First-principles data

[PBEsol] VMoN₂(112̄0) surface [P6̄m2], 7.1 Å thin film: work function = 4.30 eV
[WC] PdZnAl₄(100) surface [I422], 12.4 Å thin film: work function = 4.11 eV
[r²SCAN] C [R3̄m], free-standing 2D crystal, N = 3 layers: work function = 4.35 eV [measured: C (graphene): work function 4.5 eV (monolayer, pristine, undoped)]
[r²SCAN] CsCl-type NiMn(110) surface, 8.3 Å thin film: work function = 4.48 eV